Calculated properties

compound	space group	case	method	calculated min. direct gap [eV]
ScIn2GaO6	R3	biaxial ε∥ = -2.4%, (0001) plane	r²SCAN+D3(BJ)	3.414